First-principles data

substitutional Si at the Ga dangling-bond site (three N neighbours) near the interface between SiO2 and the polar faces of Al0.25Ga0.75N, Al0.25Ga0.75N side of interface 1 with SiO2 (Al0.25Ga0.75N(0001), metal polarity), distance 0.5 Å by HISS (remark: one site in one model; a metastable level in HSE06; the carrier is trapped on other atoms nearby; the same calculation in HSE06 missed its lab check) => E_t − E_v (0/-1), Al0.25Ga0.75N 4.03 eV